Simulation summary

chlorinated rutile TiO2(110), with 2.6 terminal Cl and 2.6 bridging Cl per nm², surface Ti atom (bonded to 5 O, and to O of the adsorbate; 2.5 Å below the adsorbate-free surface's top heavy atom) beside intact adsorbed HCOOH, adsorbed at a surface density of 0.87 × 10¹⁴ per cm² by PBEsol ΔSCF on r2SCAN+rVV10 geometries (remark: its lab check passed, but had no case like this; the substrate's Ti line converged slowly; less sure, as electrons probably drifted into a level that the hole pulls down; less sure for a transition metal in a compound) -> titanium 2p3/2 core-electron binding energy shift (ΔCEBE) from the same level in the substrate 0.18 eV